compound, symmetry, system, method, calculated direct band gap [eV], measured
orthorhombic LaSbO4 (lanthanum orthoantimonate), Pbcn, "(010) facet, 19.4 Å thick", HSE06@PBE, 4.423, -
B2NP, R3m, "(11-20) surface, 7.2 Å film", HSE03, 1.532, -
tetragonal Al1 In2 Sb3, I-4m2, "(100) facet, 4.6 Å thick", DFT (r2SCAN), 1.330, -
InP (indium monophosphide), -, "(110) facet, 6.2 Å thick", DFT (PBEsol), 1.051, bulk InP (F-43m): band gap 1.34 eV (298 K)
trigonal Sb2S3 (antimony(III) sulfide), P-3m1, "free-standing 2D crystal, 2-layer stack", HSE06@PBE, 0.958, "bulk Sb2S3 (Pnma): smallest direct gap 1.72 eV (single crystal, optical absorption)"
trigonal Cd1 Te2 Zn1, P3m1, "(11-20) facet, 4.5 Å thick", WC, 2.656, -
NbVO5, Cm, "(010) surface, 5.6 Å film", DFT (PBEsol), 1.868, -
1T-hafnium(IV) sulfide, P-3m1, -, DFT (LDA), 1.570, -